Calculated properties

According to r²SCAN, Cd2NpO6Pb (No. 146) has a hole mass (in the ab plane) of 7.2 m_e and a hole mass (along c) of 3.7 m_e.
According to r²SCAN, BiO4P (No. 141) has a hole mass (in the ab plane) of 1.4 m_e and a hole mass (along c) of 2.4 m_e.